Calculations on TbCoH₆ [R3̄m] with DFT-r2SCAN yield an E_form of -0.42 eV/atom.
With r2SCAN+rVV10, we obtain for Ca2PbAlF9 [P-1] an E_form of -3.80 eV/atom.
Calculations on SrPdS₂ [Cmcm] with DFT-r2SCAN yield an E_form of -1.38 eV/atom.
With r2SCAN+rVV10, we obtain for Ba₂AgZnN [P2₁/m] an E_form of -0.40 eV/atom.
With DFT-r2SCAN, we obtain for La3Mg3PtAu2 [P-62m] an E_form of -0.78 eV/atom.
Calculations on Sr₃Al₂(SeO₃)₆ [R3̄c] with DFT-r2SCAN yield an E_form of -1.91 eV/atom.
Calculations on Mg₅Au [Cmmm] with DFT-r2SCAN yield an E_form of -0.21 eV/atom.
With DFT-r2SCAN, we obtain for ScRuSn4 [I4/mcm] an E_form of -0.30 eV/atom.
With DFT-r2SCAN, we obtain for Sc₃AlSe₆ [Cmc2₁] an E_form of -1.63 eV/atom.
Calculations on ytterbium tribromide (YbBr₃) [C2/m] with r2SCAN+rVV10 yield an E_form of -1.87 eV/atom. As measured, YbBr3 (R-3) has a formation enthalpy of -775 kJ/mol, or -2.01 eV/atom (298 K).
With DFT-r2SCAN, we obtain for HfV₄S₈ [P6₃/mmc] an E_form of -1.25 eV/atom.
Calculations on Sr₄Fe₃MoO₁₂ [Im3̄m] with r2SCAN+U yield an E_form of -2.44 eV/atom.
With r2SCAN+rVV10, we obtain for C₆H₁₈CaN₂O₇ [C2/c] an E_form of -0.81 eV/atom.
With DFT-r2SCAN, we obtain for HfNiGe₂ [P4/nmm] an E_form of -0.51 eV/atom.
With r2SCAN+rVV10, we obtain for NaTlPb₂Cl₈ [P2/m] an E_form of -1.35 eV/atom.
Calculations on C₁₈H₁₀N₂O₂S₂ [Cc] with r2SCAN+rVV10 yield an E_form of -0.08 eV/atom.
Calculations on Sc7Pt3 [P63mc] with DFT-r2SCAN yield an E_form of -0.87 eV/atom.
Calculations on BaCu₂Al₃ [P6/mmm] with DFT-r2SCAN yield an E_form of -0.24 eV/atom.
With DFT-r2SCAN, we obtain for Sc₃Ag₂Zn [P4/mmm] an E_form of -0.32 eV/atom.
With DFT-r2SCAN, we obtain for Ba₄Rh₂In₃ [C2/m] an E_form of -0.47 eV/atom.
Calculations on LaTeO₄Cl [C2/m] with DFT-r2SCAN yield an E_form of -1.99 eV/atom.
With DFT-r2SCAN, we obtain for La₆Zn₂In [Immm] an E_form of -0.27 eV/atom.
Calculations on RhPt₆Sb [P4/mmm] with DFT-r2SCAN yield an E_form of -0.05 eV/atom.
Calculations on FeCr₂SeS₃ [Imm2] with DFT-r2SCAN yield an E_form of -0.87 eV/atom.
Calculations on Na2LiCrF6 [P21/c] with r2SCAN+U yield an E_form of -3.12 eV/atom.
Calculations on CaCuAl2 [Cmcm] with DFT-r2SCAN yield an E_form of -0.36 eV/atom.
With DFT-r2SCAN, we obtain for Sc2ZrIn3 [P4/mmm] an E_form of -0.52 eV/atom.
With DFT-r2SCAN, we obtain for CaBi2RuO8 [P2/m] an E_form of -1.38 eV/atom.
With DFT-r2SCAN, we obtain for Mg₁₄CrCu [Amm2] an E_form of 0.06 eV/atom.
With r2SCAN+rVV10, we obtain for CsGdZnTe2Se [Cmcm] an E_form of -1.41 eV/atom.
With DFT-r2SCAN, we obtain for TlC₃H₂S [P1̄] an E_form of -0.05 eV/atom.
With r2SCAN+rVV10, we obtain for RbNpS₂ [R3̄m] an E_form of -1.93 eV/atom.